Calculated properties

GGA-PBE gives the (110) surface of Li3PS2Se2 (Fmm2) (11.6 Å film) an ionisation energy of 5.9 eV.

r²SCAN predicts that a (010) slab of In3Al2GaN6 (Cm) (slab thickness = 10.0 Å) has an ionisation energy of 5.3 eV.

r²SCAN+D3(BJ) predicts that a (0001) slab of lonsdaleite (C) (H-capped slab of thickness 8.3 Å) has an ionisation energy of 3.4 eV.

WC gives a neutral Se_Cd center (site 2 of 2) in a sheet of Cd2AsPSe6 (supercell size: 30 atoms) (remark: doubtful) an ionisation energy of 5.6 eV.

GGA-PBEsol predicts that a sheet of HfSSe has an ionisation energy of 5.7 eV.

GGA-PBEsol predicts that a (001) slab of La2CdSnO6 (P21/c) (slab thickness = 12.0 Å) has an ionisation energy of 5.3 eV.

HSE06@PBE gives a (110) slab of zircon-type HfSiO4 (slab thickness = 9.4 Å) an ionisation energy of 9.2 eV.

PBE+D3(BJ) predicts that a nanosheet of TiS2 (P63/mmc) (layer count 3) has an ionisation energy of 6.3 eV.

DFT-LDA predicts that a nanosheet of alpha-SnO (layer count 3) has an ionisation energy of 4.5 eV. As measured, SnO (P4/nmm) has an ionisation energy of 4.65 eV (film, p-type, measured in air, photoelectron spectroscopy in air).

GGA-PBEsol gives a (100) slab of NbNO (I41md) (slab thickness = 3.9 Å) an ionisation energy of 6.8 eV.

revPBE predicts that the (110) surface of γ-CuBr (F-43m) (10.1 Å film) has an ionisation energy of 4.4 eV.

PW91 predicts that a (001) film of SrTe (about 13 Å thick, with Sn for the outermost Sr) has an ionisation energy of 4.5 eV.

PBE+D4 gives a nanosheet of As4S3Se3 (Cm) (1L) an ionisation energy of 5.3 eV.

PBEsol+D3 predicts that the (110) surface of LiBO2 (I-42d) (7.4 Å film) has an ionisation energy of 6.4 eV.

PBEsol+D3(BJ) predicts that a (010) slab of MgBe3O4 (Cm) (slab thickness = 4.3 Å) has an ionisation energy of 5.8 eV.

HSE06@PBE predicts that a (11-20) slab of Ca2NBr (R-3m) (slab thickness = 7.3 Å) has an ionisation energy of 3.7 eV.

GGA-PBE gives the (100) surface of θ-Al2O3 (C2/m) (5.8 Å film) an ionisation energy of 7.0 eV.

GGA-PBEsol predicts that an As_Te center (site 3 of 3) in a sheet of Al2TeSe (with 16.7% arsenic) has an ionisation energy of 5.2 eV.

GGA-PBEsol predicts that a (100) slab of BaSrHf2O6 (I-42m) (slab thickness = 8.7 Å) has an ionisation energy of 5.8 eV.

PBE0@PBE predicts that a nanosheet of Bi4SSe3Te2 (C2/m) (1L) has an ionisation energy of 6.2 eV.

HSE06@PBE gives a (100) slab of Cd2SSe (Pmn21) (slab thickness = 6.3 Å) an ionisation energy of 6.4 eV.

HSE predicts that a (100) slab of SnSi2Ge3 (I-4m2) (H-capped slab of thickness 8.1 Å) has an ionisation energy of 4.8 eV.

SCAN gives a (11-20) slab of NaBeAs (P63/mmc) (slab thickness = 3.8 Å) an ionisation energy of 4.3 eV.

PBE+D3(BJ) predicts that a nanosheet of CaAsTe3 (R-3) (layer count 3) has an ionisation energy of 5.4 eV.